Calculated properties

When an O atom (neighbours Zn at 1.88 Å (which has 4 O), Zn at 1.99 Å (5 O), In at 2.09 Å (6 O), In at 2.21 Å (6 O); 2.34 Å from the defect) at interstitial H (charge 0; as H on metal; nearest metals Zn at 1.8 Å, Ga at 2.0 Å, Zn at 2.7 Å, In at 3.1 Å and Ga at 3.1 Å) in amorphous InGaZnO4 generated with a cooling rate of 270 K/ps is calculated with LAK on r²SCAN geometries (remark: a learned potential made the glass; the structure isn't a minimum in HSE06; this form is never the stable one in HSE06), the isotropic ¹⁷O hyperfine coupling is -37.1 MHz, the principal ¹⁷O hyperfine value (smallest in size) is -18.8 MHz, the principal ¹⁷O hyperfine value (middle in size) is -19.2 MHz and the principal ¹⁷O hyperfine value (largest in size) is -73.3 MHz.

We ran r²SCAN+rVV10 on the fcc Cu(111) / one sheet of graphene / hcp Ru(0001) junction (bottom first, surface-cell ratio 16:16:13, strained no more than 1.8%, each crystal rotated 0° then 14° from the previous one measured between close-packed rows, zigzag rows of the sheet) (remark: an idealized interface) and found that its net Bader charge per area of the lower Cu is 0.3 e/nm², its net Bader charge per area of the graphene is -2.3 e/nm² and its net Bader charge per area of the upper Ru is 2.0 e/nm².